First-principles data

Crystal  Space group  Case  Theory  Remark  Result
C  Fd-3m  interstitial Fe, charge +2, no free-carrier scattering, 1e20 defects/cm³  PBEsol (partly with r²SCAN force constants) + T-matrix and Boltzmann transport  the same calculation in r2SCAN missed its lab check on dopants that give free carriers; from a small supercell, whose images affect the defect strongly  mean phonon-defect scattering rate τ⁻¹ at a frequency of 4 THz 12 ns⁻¹; mean phonon-defect scattering rate τ⁻¹ at a frequency of 6 THz 640 ns⁻¹; mean phonon-defect scattering rate τ⁻¹ at a frequency of 8 THz 220 ns⁻¹; mean phonon-defect scattering rate τ⁻¹ at a frequency of 12 THz 310 ns⁻¹; mean phonon-defect scattering rate τ⁻¹ at a frequency of 16 THz 220 ns⁻¹; mean phonon-defect scattering rate τ⁻¹ at a frequency of 24 THz 200 ns⁻¹
periclase (magnesium oxide)  -  point defect Pd_Mg, charge +2, no free-carrier scattering, 1e20 defects/cm³  r²SCAN + T-matrix and Boltzmann transport  this method missed its lab check on dopants that give free carriers; the defect's scattering is probably a little low  mean phonon-defect scattering rate τ⁻¹ at a frequency of 2 THz 1.0 ns⁻¹; mean phonon-defect scattering rate τ⁻¹ at a frequency of 3 THz 6.0 ns⁻¹; mean phonon-defect scattering rate τ⁻¹ at a frequency of 4 THz 28 ns⁻¹; mean phonon-defect scattering rate τ⁻¹ at a frequency of 6 THz 170 ns⁻¹; mean phonon-defect scattering rate τ⁻¹ at a frequency of 8 THz 87 ns⁻¹; mean phonon-defect scattering rate τ⁻¹ at a frequency of 12 THz 160 ns⁻¹
indium gallium zinc oxide  R3m, rhombohedral  substitutional vanadium on the zinc site, ordered model, charge +3, no free-carrier scattering, 1e20 defects/cm³  r²SCAN + T-matrix and Boltzmann transport  this method missed its lab check on dopants that give free carriers; the defect's scattering is probably a little low; the real, disordered material conducts heat much less well  mean phonon-defect scattering rate τ⁻¹ at a frequency of 0.5 THz 0.077 ns⁻¹; mean phonon-defect scattering rate τ⁻¹ at a frequency of 1 THz 1.9 ns⁻¹